a free-standing (010) film of 6 cation layers cut from polar orthorhombic (Pca21) HfO2, polar axis c, with 2 HCl taken up on each face per 26 Å² cell by HSE06 on r²SCAN+rVV10 geometries (remark: this method missed its lab check; sensitive to the arrangement of H; the k-mesh can miss a band edge) → ionisation energy (from the bulk band edge, mean of both faces) 9.55 eV